r²SCAN run on Y₂Mg₇ [R3̄m] finished: magnetization M = 0.0 μB per atom
r²SCAN run on Y4In [C2/m] finished: magnetization M = 0.2 μB per atom
r²SCAN run on Cr₂CAs [R3̄m] finished: magnetization M = 0.0 μB per atom
r²SCAN run on MgMn₂B₆ [Immm] finished: magnetization M = 0.0 μB per atom